Computed values

compound; symmetry; method; average distance between Ba and its 9 nearest neighbours [Å]
BaSrLa2Ni2O8; Amm2; r²SCAN; 2.702